Calculated properties

compound & method & optical depth of the localised level [eV] \\
\hline
hole polaron in MgO & VASP (tuned hybrid, single points) & 1.82 \\